According to BLYP, Ru3Ir (Pm-3m, cubic) has a density of states within about 0.2 eV of the Fermi level of 0.975 states/eV per atom and a mean Fermi velocity of 6.268 10⁵ m/s. According to HSE06, PdNiCo4Y6 (I4/mmm, tetragonal) (+1.2% strain applied along the [100] axis) has a theoretical band gap of 0.0 eV. According to GGA-PBEsol, Ba4Se3SI4 (C2, monoclinic) has a bulk modulus of 22 GPa. According to optB88-vdW, TaP (I4_1md, tetragonal) (-3.6% strain applied along the [001] axis) has an energy relative to the unstrained cell of 15.05 meV/atom and a uniaxial stress, positive in tension of -8.582 GPa. According to GGA-PBEsol, NiPtGe (P4/nmm, tetragonal) has a density of states within about 0.2 eV of the Fermi level of 0.156 states/eV per atom, a shear modulus (Hill average) of 41.71 GPa, a Young's modulus (Hill average) of 117.4 GPa, an elastic constant C11 of 258.2 GPa, an elastic constant C12 of 182.1 GPa and an elastic constant C13 of 167.4 GPa. At the r²SCAN level, BaMn2PbGe (Cmcm) (remark: not the ground state) shows an energy of formation of -0.4 eV per atom. At the r²SCAN level, Be2SrPAs (I4mm, tetragonal) shows a lowest optical phonon at the zone centre (negative if imaginary) of 94.85 cm⁻¹. According to HSE06, Zr4SnC2Sb (P-6m2) has an energy of formation of -0.9 eV per atom.